TlHf2N (space group #194)
functional: r²SCAN+SOC
density of electronic states g(E) within roughly 0.2 eV on either side of the Fermi level: 0.370 states/eV per atom

TiHf3N4 (space group #123)
functional: optB88-vdW
density of electronic states g(E) within roughly 0.2 eV on either side of the Fermi level: 0.373 states/eV per atom

AlNiAgTi (space group #216)
functional: r2SCAN meta-GGA
density of electronic states g(E) within roughly 0.2 eV on either side of the Fermi level: 0.519 states/eV per atom
Fermi velocity averaged over the Fermi surface: 3.394 10⁵ m/s
Drude ħω_p (rms average over x, y and z): 3.351 eV
direction-averaged resistivity scaling figure of merit (ρ_0λ): 16.07 10⁻¹⁶ Ω m²

NiGe2 (space group #140)
functional: WC
density of electronic states g(E) within roughly 0.2 eV on either side of the Fermi level: 0.472 states/eV per atom

TiTaCr4 (space group F-43m), +1% biaxial strain in the (110) plane
functional: r²SCAN+rVV10
density of electronic states g(E) within roughly 0.2 eV on either side of the Fermi level: 0.563 states/eV per atom
energy difference ΔE with respect to the unstrained lattice: 3.095 meV per atom
mean in-plane stress σ_∥ (positive = tensile): 3.679 GPa

TiV2CN2 (space group P3m1), on the lattice of TiW2CN2
functional: BEEF-vdW
remark: doubtful: the cells may be in different spin or electronic states, so their differences needn't come from the stated change
density of electronic states g(E) within roughly 0.2 eV on either side of the Fermi level: 0.631 states/eV per atom

Nb4Zr2C3 (space group #164)
functional: HSE06 hybrid DFT
density of electronic states g(E) within roughly 0.2 eV on either side of the Fermi level: 0.610 states/eV per atom

W3P (space group #223)
functional: optB88-vdW
density of electronic states g(E) within roughly 0.2 eV on either side of the Fermi level: 0.589 states/eV per atom

PtIrScZn (space group #216)
functional: DFT-LDA
density of electronic states g(E) within roughly 0.2 eV on either side of the Fermi level: 0.308 states/eV per atom
Fermi velocity averaged over the Fermi surface: 4.177 10⁵ m/s

VW3C2Si2 (space group #156), in the W3TiC2Si2 lattice
functional: HSE12s+SOC
density of electronic states g(E) within roughly 0.2 eV on either side of the Fermi level: 0.445 states/eV per atom

VGeSi (space group #107), in the WGeSi lattice
functional: rev-vdW-DF2
density of electronic states g(E) within roughly 0.2 eV on either side of the Fermi level: 0.471 states/eV per atom
Fermi velocity averaged over the Fermi surface: 4.610 10⁵ m/s

PtV3Hf2 (space group #166), +1.5% strain along the [0001] axis, no transverse cell relaxation
functional: HSE06 hybrid DFT
density of electronic states g(E) within roughly 0.2 eV on either side of the Fermi level: 0.598 states/eV per atom
energy difference ΔE with respect to the unstrained lattice: 3.730 meV per atom
uniaxial tensile stress (negative in compression): 4.910 GPa